First-principles data

* 4H-SiC (P6_3mc, no. 186), Ti–P complex (Ti_Si–P_Si), 4H polytype, charge 0, spin 1/2, on the quasi-cubic site of Si and the quasi-cubic site of Si, about C1 symmetry, nucleus: Ti with 4 C at 2.02 to 2.11 Å, part of the defect and with the most spin: HSE06 (remark: transition-metal guests' couplings missed their lab check; much of the isotropic part may be the PAW potential's error; the orbital term is left out, and may be large) ⁴⁷Ti hyperfine matrix eigenvalue with the smallest absolute value 8.42 MHz, principal titanium-47 hyperfine parameter of intermediate magnitude 23.6 MHz, largest-magnitude principal value of the ⁴⁷Ti hyperfine tensor 53.2 MHz, core-polarization (CP) term of the ⁴⁷Ti contact hyperfine interaction 47.9 MHz